According to HSE, aluminum(II) oxide (AlO) in Imm2 has a computed electronic band gap of 3.1 eV.